Simulation summary

DFT (r2SCAN) predicts that SrMg2Ga4Al intermetallic (R-3m) has a states at the Fermi level per eV per atom of its element (Sr 4d) of 0.54, a states at the Fermi level per eV per atom of its element (Ga 4s) of 0.12, a states at the Fermi level per eV per atom of its element (Ga 4p) of 0.37 and a states at the Fermi level per eV per atom of its element (Al 3p) of 0.27. DFT (r2SCAN) predicts that Ti2V2Ir (I4/mmm) has a states at Fermi level with spin-orbit coupling of 0.79 per eV per atom and a cohesive energy with spin-orbit coupling of 5.47 eV/atom. r2SCAN+rVV10 predicts that rubidium nickel selenide (Rb2Ni3Se4) (Fmmm) has an energy of formation of -0.75 eV/atom. hybrid DFT (HSE06) gives lithium palladium fluoride (LiPdF6) (R-3) a sizes of the largest moments within atomic spheres (Pd) of 0.43 μB.